{"compound": "cubic indium sesquioxide", "system": "substitutional Cr on the In site (CrIn), charge +1, spin 1, on the In site with 6 O at a mean 2.19 Å, about C2 symmetry, nucleus: Cr with 6 O at 1.90 to 2.12 Å, part of the defect and with the most spin", "method": "DD-PBE0 on HSE06 geometries", "∫(ρ↑ − ρ↓) dV over the atom's Voronoi cell [electrons]": 2.056}
{"compound": "non-crystalline Ga-Zn oxide of metal composition Ga:Zn = 1:1", "system": "Ga atom (neighbours O at 1.84, 1.92, 1.98 and 2.12 Å; nearest metal Zn at 2.67 Å; 1.59 Å from the defect) at an O vacancy (charge +1; the missing O was bonded to 1 Ga and 2 Zn; nearest metals Ga at 1.6 Å, Zn at 1.6 Å, Zn at 2.5 Å, Ga at 3.3 Å and Ga at 3.3 Å)", "method": "HSE06 on r2SCAN geometries", "remark": "a learned potential made the glass; this form is never the stable one in HSE06", "s-orbital spin population in the atom's PAW sphere [electrons]": 0.071, "p-orbital spin population in the atom's PAW sphere [electrons]": 0.069, "d-orbital spin population in the atom's PAW sphere [electrons]": 0.015}
{"compound": "wet-etch step in which aqueous OH⁻ with N(CH3)4⁺ cleaves the Ge-Ge bond of Ge(GeH3)(OH)2-GeH3 (cluster model of Ge)", "system": "microsolvated by 3 additional H2O, c(preassociated etchant) = 1 mol/L, associative path", "method": "PBE0-D3(BJ)/SMD//B3LYP-D4", "remark": "this method missed its lab check", "ΔG(separated reactants → product complex) at 25 °C [kJ/mol]": 3.1}
{"compound": "copper (Cu)", "space_group": "Fm-3m, no. 225", "system": "S on an interstitial site at the 90° (edge) 1/2⟨110⟩ dislocation, 1/2⟨110⟩(111) slip system, dislocation line along ⟨112⟩, one defect every 8.7 Å along the dislocation", "method": "RPBE on PBEsol geometries", "remark": "the same calculation in r2SCAN missed its lab check", "binding energy to the dislocation (positive = attractive) [eV]": 1.29}
{"compound": "gaseous RuOF", "system": "name: fluorooxoruthenium", "method": "ωB97M-V//ωB97X-D3(BJ)", "remark": "not checked against measurements; a ground state's spin is unsure", "vertical ionization energy [eV]": 9.25, "adiabatic ionization energy [eV]": 9.12, "vertical EA [eV]": 1.82, "adiabatic electron affinity Eea [eV]": 1.93, "vertical electron detachment energy of the anion [eV]": 2.80}
{"compound": "Ti5Si3", "space_group": "P63/mcm", "system": "Ti-Si divacancy", "method": "PBEsol + transition-state theory with r2SCAN vibrations", "remark": "the same calculation in r2SCAN missed its lab check on diffusion in compounds", "log10 of the defect diffusivity in the basal plane in cm²/s at 300 °C": -17.5}
{"compound": "reaction HiPr-amd* → iPr-amd* + H* on Ni/Si-terminated NiSi(111)", "system": "HiPr-amd: N,N'-diisopropylacetamidine, iPr-amd: N,N'-diisopropylacetamidinate", "method": "harmonic transition-state theory on optB88-vdW//rev-vdW-DF2", "remark": "the same calculation in rev-vdW-DF2 missed its lab check on barriers", "log10 of the forward rate coefficient in s⁻¹ at 200 °C": 8.0, "log10 of the forward rate coefficient in s⁻¹ at 300 °C": 8.9, "log10 of the forward rate coefficient in s⁻¹ at 400 °C": 9.5, "log10 of the backward rate constant in site⁻¹ s⁻¹ at 300 °C and unit coverages": 3.5, "log10 of the probability of reaction per surface impingement from the gas at 300 °C": 0.0}
{"compound": "the reaction C2H4* → 2 CH2* on Al/Co-terminated CoAl(110)", "method": "optB88-vdW//rev-vdW-DF2", "remark": "the same calculation in rev-vdW-DF2 missed its lab check; the program warned about an electronic state", "ETS − EIS, with the adsorbed reactant as initial state [eV]": 1.26, "TS energy vs. gas-phase reactant [eV]": 0.02}
{"compound": "Sc/Mo co-substituted rutile TiO2 (2 Sc and 1 Mo per 8 f.u., each replacing one Ti)", "system": "Imm2 symmetry, lowest in energy of the configurations tested, relaxed at zero stress, axes as in ideal rutile (a ≤ b)", "method": "PBEsol", "remark": "not checked against measurements; undoped rutile TiO2 comes out much too soft; includes local shifts around the defects", "average polar shift of Ti in the a direction [Å]": 0.043, "mean Ti polar displacement along the b axis [Å]": 0.043, "mean polar displacement Δ_Ti along c [Å]": 0.000}
{"compound": "Ru(dmbd)(CO)3 adsorbed on Al-terminated RuAl(100) precovered with 4.3 C2H5 per nm²", "system": "1.61 nm² cell, dmbd: 2,3-dimethylbutadiene", "method": "r2SCAN+rVV10//rev-vdW-DF2", "remark": "the same calculation in rev-vdW-DF2 missed its lab check on clean surfaces; it binds differently on the clean surface", "ΔΔE_ads vs. clean surface (positive = weaker binding) [eV]": 0.58}
{"compound": "β-Si3N4(0001) termination carrying 6.0 NH2 + 6.0 NH per nm²", "system": "surface N atom (bonded to Si, and to Ta of the adsorbate; accepting an H bond from N; level with the adsorbate-free surface's top heavy atom) beside the adsorbed product of the step N-TaCl4* + NH3 → N-TaCl3(NH2)* + HCl (earlier: TaCl5 binds at N-H and loses Cl as HCl), adsorbate coverage of 0.67 per nm²", "method": "r2SCAN on r2SCAN+rVV10 geometries", "remark": "the product may have lower forms", "initial-state Bader charge of N (no core hole) [e]": -1.68, "Q_Bader of N (final state, incl. core-hole charge) [e]": -1.36}
{"compound": "non-crystalline In–Ga–Zn oxide with [In]:[Ga]:[Zn] = 1:1:4", "system": "O atom (neighbours Ga at 1.86 Å (which has 4 O), Zn at 2.07 Å (4 O), Zn at 2.09 Å (4 O), In at 2.19 Å (5 O); 2.15 Å from the defect) at an O vacancy (charge 0; the missing O was bonded to 1 In, 1 Ga and 1 Zn; nearest metals In at 1.9 Å, Zn at 2.0 Å, Ga at 2.0 Å, Zn at 3.2 Å and Zn at 3.3 Å)", "method": "r2SCAN ΔSCF", "remark": "not checked against measurements; a learned potential made the glass; it may ionize in a larger cell", "ΔEB(O 1s) with respect to the pristine-film O average [eV]": 0.44}
{"compound": "CH3CH(CH3)NCHCHNC(CH2)CH3 adsorbed on Ni-terminated δ-Ni2Si(100) (axes b < a < c)", "method": "detailed balance with unit sticking on r2SCAN+rVV10//rev-vdW-DF2", "remark": "the same calculation in rev-vdW-DF2 missed its lab check on binding energies", "common logarithm of the desorption rate coefficient k_des in s⁻¹ at 200 °C": -16.2, "common logarithm of the desorption rate coefficient k_des in s⁻¹ at 300 °C": -9.6, "common logarithm of the desorption rate coefficient k_des in s⁻¹ at 400 °C": -5.1}
{"compound": "an O vacancy near the interface of amorphous Al2O3 on ZnO(11-20)", "system": "0.5 Å into the amorphous Al2O3 from interface 1, total charge 0, reaction: the O vacancy + H2 → 2 H on its cations", "method": "HSE06", "remark": "one path at one site in one model; the products have a lower arrangement; not checked against measurements", "formation energy of the final state from the neutral site and gas-phase H2 [eV]": 0.00}
{"compound": "TiP-type hafnium monophosphide", "space_group": "P63/mmc, no. 194", "method": "rev-vdW-DF2", "phonon cutoff frequency ν_max, excluding LO–TO splitting [1/cm]": 405, "zero-point vibrational energy [eV per atom]": 0.042, "molar vibrational entropy at 298 K (per mole of formula units) [J/(mol K)]": 57.2}
{"compound": "hydrogen interstitial in low-density a-InGaZnO4 with a density of 5.53 g cm⁻³", "system": "independent structural model 8 with 168 atoms", "method": "DD-PBE0", "remark": "a learned potential made the glass; the activation energy is too high, to judge by measurements", "percolation threshold energy for long-range hopping above the most stable site, charge state +1 [eV]": 1.61}
{"compound": "aqueous cleavage of the Si-O bond of Si(OSi(OH)3)(OH)2-OSi(OH)3 (a cluster model of SiO2) by OH⁻", "system": "3 additional explicit water molecules, 1 M etchant, associative mechanism", "method": "LC-ωPBE-D3(BJ)/SMD//B3LYP-D4", "remark": "this method missed its lab check", "ΔG‡ at 25 °C (maximum rise in G from the reactants or any prior minimum) [kJ/mol]": 57.0, "log10 of the per-bond transition state theory rate in s⁻¹ at 25 °C in 1 M etchant": 2.8}
{"compound": "metallic rhodium (Rh)", "space_group": "Fm-3m, no. 225", "system": "F bound to a monovacancy", "method": "r2SCAN+rVV10 on rescaled r2SCAN geometries", "remark": "not checked against measurements", "log₁₀ cv for 50% F trapping at 100 °C (cv in vacancies per host atom)": -48.9, "log₁₀ cv for 50% F trapping at 400 °C (cv in vacancies per host atom)": -28.1, "log₁₀ cv for 50% F trapping at 800 °C (cv in vacancies per host atom)": -18.5}
{"compound": "monoclinic zirconium oxide", "system": "substitutional Mg on the Zr site (MgZr), charge -1, spin 1/2, about C1 symmetry, nucleus: O with 3 Zr at 2.05 to 2.20 Å, 2.71 Å from the atom with the most spin", "method": "r2SCAN on HSE06 geometries", "remark": "this charge is never the stable one; the sign means little, as η is near 1", "¹⁷O quadrupole coupling constant [MHz]": -1.37}
{"compound": "LaF3 (bulk)", "space_group": "P-3c1", "system": "etch reaction LaF3(s) + C2H6(g) → LaF2(C2H5)(g) + HF(g)", "method": "rev-vdW-DF2//r2SCAN+rVV10", "remark": "only r2SCAN+rVV10 has a lab check's verdict", "overall energy of reaction per atom etched [eV]": 6.67}
{"compound": "dissociation of adsorbed SiHF3 into SiHF2* and F* on Si-terminated t-WSi2(112) (tetragonal)", "method": "RPBE//rev-vdW-DF2", "ETS − EIS, with the adsorbed reactant as initial state [eV]": 1.05, "TS energy vs. gas-phase reactant [eV]": 1.15}
{"compound": "non-crystalline In–Ga–Zn oxide with [In]:[Ga]:[Zn] = 2:1:3", "system": "O atom (bonded to 2 In, 1 Ga and 1 Zn; 3.85 Å from the defect) at an O vacancy (charge 0; the missing O was bonded to 1 In, 1 Ga and 2 Zn; nearest metals Zn at 1.7 Å, In at 1.7 Å, Ga at 2.0 Å, Zn at 2.4 Å and Zn at 3.5 Å)", "method": "r²SCAN", "remark": "such values missed their lab check; a learned potential made the glass; it may ionize in a larger cell; includes a lasting rearrangement of the glass", "¹⁷O QCC (C_Q) [MHz]": 0.51, "η (EFG)": 0.37}
{"compound": "antiparallel HfS2 homobilayer switching from AbC AcB to AbC BaC stacking by interlayer sliding", "system": "under +2% biaxial strain, stacking listed bottom to top, anions in uppercase", "method": "LDA", "remark": "not checked against measurements", "monolayer C11^2D [N/m]": 76.9, "monolayer C12^2D [N/m]": 10.2}
{"compound": "zinc-blende SiGe", "space_group": "F-43m", "system": "Pd on Si's site, an ordered alloy, in its lowest form at each charge", "method": "HSE06", "remark": "not checked against measurements", "formation enthalpy change ΔHf of the defect (q = +1, EF = E_VBM) at -1.5% hydrostatic volumetric strain [meV]": 11, "formation enthalpy change ΔHf of the defect (q = +1, EF = E_VBM) at +1.5% hydrostatic volumetric strain [meV]": -12, "strain-induced change in formation energy of the defect in charge state +1 with the Fermi level at the valence band maximum, most favourable orientation, (001) biaxial strain of +2% [meV]": 54, "change in defect formation energy at -1% strain under uniaxial stress along [110] for charge state +1, most favorable orientation, Fermi level at the VBM [meV]": 43, "change in defect formation energy at +1% strain under uniaxial stress along [110] for charge state +1, most favorable orientation, Fermi level at the VBM [meV]": -30}